When SrAu2Sn2 [I4/mmm] is calculated with r2SCAN, the principal EFG component Vzz at the Au site is -5.99 ×10²¹ V/m² and the ηQ(Au) is 0.00.
We ran r2SCAN on La6ScZn2 [C2/m] and found that its principal EFG component Vzz at the Sc site is 0.90 ×10²¹ V/m², its ηQ(Sc) is 0.18, its magnitude of e²qQ/h at the Sc site is 4.78 MHz, its highest nuclear quadrupole resonance frequency of scandium is 1.02 MHz, its principal EFG component Vzz at the Zn site is 2.21 ×10²¹ V/m² and its ηQ(Zn) is 0.40.
When Y3Pt2 [P-3m1] is calculated with r2SCAN, the principal EFG component Vzz at the Pt site is 0.97 ×10²¹ V/m² and the ηQ(Pt) is 0.00.
We ran r²SCAN+U+rVV10 on AuTiF6 [P-1] and found that its principal EFG component Vzz at the Au site is -26.7 ×10²¹ V/m², its ηQ(Au) is 0.10, its magnitude of e²qQ/h at the Au site is 353 MHz and its highest nuclear quadrupole resonance frequency of gold is 177 MHz.
We ran r2SCAN on FeIr2Ge4 [C2/m] and found that its principal EFG component Vzz at the Ir site is 14.6 ×10²¹ V/m², its ηQ(Ir) is 0.38, its magnitude of e²qQ/h at the Ir site is 288 MHz and its highest nuclear quadrupole resonance frequency of iridium is 148 MHz.
We ran r2SCAN on Ta3Nb2Au2 [P-1] and found that its principal EFG component Vzz at the Au site is -11.0 ×10²¹ V/m² and its ηQ(Au) is 0.67.
We ran r2SCAN on Ce2GdPt3Pb3 [Amm2] and found that its principal EFG component Vzz at the Gd site is 4.45 ×10²¹ V/m², its ηQ(Gd) is 0.51, its magnitude of e²qQ/h at the Gd site is 137 MHz and its highest nuclear quadrupole resonance frequency of gadolinium is 71.2 MHz.
We ran r²SCAN+rVV10 on PtBi4 [C2/c] and found that its principal EFG component Vzz at the Pt site is -2.34 ×10²¹ V/m² and its ηQ(Pt) is 0.09.
When MnPt4Cu4 [I4/mmm] is calculated with r2SCAN, the principal EFG component Vzz at the Pt site is 4.50 ×10²¹ V/m² and the ηQ(Pt) is 0.81.
We ran r2SCAN on CrNiRhPt [Pmmm] and found that its principal EFG component Vzz at the Pt site is 9.67 ×10²¹ V/m² and its ηQ(Pt) is 0.33.
When AcSbS [P4/nmm] is calculated with r²SCAN+rVV10, the principal EFG component Vzz at the Ac site is -0.70 ×10²¹ V/m² and the ηQ(Ac) is 0.00.
When SrAuAl2 [Cmcm] is calculated with r2SCAN, the principal EFG component Vzz at the Au site is 18.6 ×10²¹ V/m², the ηQ(Au) is 0.78, the magnitude of e²qQ/h at the Au site is 246 MHz and the highest nuclear quadrupole resonance frequency of gold is 135 MHz.
When Au2BiSb [Pmmn] is calculated with r²SCAN+rVV10, the principal EFG component Vzz at the Au site is -9.28 ×10²¹ V/m², the ηQ(Au) is 0.26, the magnitude of e²qQ/h at the Au site is 123 MHz and the highest nuclear quadrupole resonance frequency of gold is 62.0 MHz.
We ran r2SCAN on YPd5Au2 [I4/mmm] and found that its principal EFG component Vzz at the Au site is -0.62 ×10²¹ V/m², its ηQ(Au) is 0.00, its magnitude of e²qQ/h at the Au site is 8.20 MHz and its highest nuclear quadrupole resonance frequency of gold is 4.10 MHz.
We ran r²SCAN+rVV10 on Ba2RuIrSi2 [P-4m2] and found that its principal EFG component Vzz at the Ir site is 24.0 ×10²¹ V/m², its ηQ(Ir) is 0.00, its magnitude of e²qQ/h at the Ir site is 473 MHz and its highest nuclear quadrupole resonance frequency of iridium is 237 MHz.
We ran r2SCAN on La2RhAu [Amm2] and found that its principal EFG component Vzz at the Au site is -12.8 ×10²¹ V/m², its ηQ(Au) is 0.80, its magnitude of e²qQ/h at the Au site is 169 MHz and its highest nuclear quadrupole resonance frequency of gold is 93.3 MHz.
We ran r2SCAN on Sc4Ni2Pt [R-3m] and found that its principal EFG component Vzz at the Pt site is -0.90 ×10²¹ V/m² and its ηQ(Pt) is 0.00.
When potassium tetrafluoroaurate(III) [I4/mcm] is calculated with r2SCAN, the principal EFG component Vzz at the Au site is -18.3 ×10²¹ V/m² and the ηQ(Au) is 0.09.
When ZrAgAu [P-6m2] is calculated with r2SCAN, the principal EFG component Vzz at the Au site is 17.2 ×10²¹ V/m², the ηQ(Au) is 0.00, the magnitude of e²qQ/h at the Au site is 228 MHz and the highest nuclear quadrupole resonance frequency of gold is 114 MHz.
When Sc3AuZn2 [P4/mmm] is calculated with r2SCAN, the principal EFG component Vzz at the Au site is -9.74 ×10²¹ V/m², the ηQ(Au) is 0.00, the magnitude of e²qQ/h at the Au site is 129 MHz and the highest nuclear quadrupole resonance frequency of gold is 64.4 MHz.
When CaPdAu6 [P4/mmm] is calculated with r2SCAN, the principal EFG component Vzz at the Pd site is 0.42 ×10²¹ V/m².
We ran r2SCAN on Mg8IrGe2 [C2/m] and found that its principal EFG component Vzz at the Ir site is 14.0 ×10²¹ V/m², its ηQ(Ir) is 0.69, its magnitude of e²qQ/h at the Ir site is 275 MHz, its highest nuclear quadrupole resonance frequency of iridium is 148 MHz and its ηQ(Ge) is 0.41.
When NbRuAu [Cmcm] is calculated with r2SCAN, the principal EFG component Vzz at the Au site is -3.13 ×10²¹ V/m², the ηQ(Au) is 0.93, the magnitude of e²qQ/h at the Au site is 41.5 MHz and the highest nuclear quadrupole resonance frequency of gold is 23.5 MHz.
When Y5Ga2Al [I4/mcm] is calculated with r2SCAN, the principal EFG component Vzz at the Al site is 0.64 ×10²¹ V/m² and the ηQ(Al) is 0.00.